Task: estimate the DFT (PBE) result for MnCoTe2S2 in Pm (+3.6% biaxial strain in the (001) plane, other dimensions held) (remark: doubtful).
Answer: mean nearest-neighbor separation 2.410 angstrom, shortest bond length from S to its first coordination sphere 2.300 angstrom and longest center-to-vertex distance in the S coordination polyhedron 2.900 angstrom

Q: What does DFT (PBEsol) give for Pt4GeSi3 in Pm?
A: The E_form is -0.68 eV per atom.

Task: estimate the DFT (PBE) result for HfZr3Ru2N6 in P-3m1.
Answer: E_form -0.74 eV per atom

Task: estimate the PET-OMat-S+D3(BJ) (machine-learned potential) result for Sc₃InGa₂N₆ in P3m1, no. 156.
Answer: bulk modulus K 200 GPa

Task: estimate the DFT (PBE) result for cubic GeTiO₃ (at 3 GPa).
Answer: mean atomic volume 11.5 Å³/atom

Task: estimate the r2SCAN meta-GGA result for Mg₂Cd₂CaZnS₆ in Cm, no. 8.
Answer: me* 0.24 m0

Task: estimate the PET-OMAD-S (machine-learned potential) result for PbZnSTe in Pmmn, no. 59.
Answer: mean atomic volume 24.0 Å³/atom

Task: estimate the DFT (PBE) result for CdZnH4 in Cmmm.
Answer: mean atomic volume 10.3 Å³/atom